According to PBEsol + Landauer transport, Ni at the (114)[1-10] Σ9 STGB of bcc Mo (substituting for Mo, 2.37 solute atoms per nm²) (remark: the same calculation in r2SCAN missed its lab check on pure metals' clean boundaries) has a ΔRA relative to the clean boundary of 0.010 fΩ m², a specific resistance of 0.851 fΩ m², an electron reflection coefficient R (mean) of 51.9 % and a Landauer–Büttiker conductance per unit area of 0.6096 ×10¹⁵ S/m². According to LAK + Landauer transport, Cl at the Σ7 (21-30)[0001] symmetric tilt grain boundary in hcp Ru (substituting for Ru, 1.64 solute atoms per nm²) (remark: the same calculation in r2SCAN missed its lab check on pure metals' clean boundaries; may not be converged) has a ΔRA relative to the clean boundary of 0.183 fΩ m², a specific resistance of 0.763 fΩ m², an electron reflection coefficient R (mean) of 52.9 % and a Landauer–Büttiker conductance per unit area of 0.6931 ×10¹⁵ S/m². At the LAK + Landauer transport level, H at the symmetric Σ9 (221)[1-10] tilt GB in Cu (fcc) (interstitial, 2.61 solute atoms per nm²) (remark: the same calculation in r2SCAN missed its lab check on pure metals' clean boundaries) shows a ΔRA relative to the clean boundary of 0.045 fΩ m², a specific resistance of 0.298 fΩ m², an electron reflection coefficient R (mean) of 25.3 % and a Landauer–Büttiker conductance per unit area of 0.8503 ×10¹⁵ S/m². At the LAK + Landauer transport level, W substituting for Al at the Σ3 (112)[1-10] symmetric tilt grain boundary in CsCl-type NiAl (2.49 solute atoms per nm²) (remark: the same calculation in r2SCAN missed its lab check on pure metals' clean boundaries; may not be converged) shows a ΔRA relative to the clean boundary of 0.506 fΩ m², a specific resistance of 0.812 fΩ m², an electron reflection coefficient R (mean) of 45.9 % and a Landauer–Büttiker conductance per unit area of 0.5654 ×10¹⁵ S/m².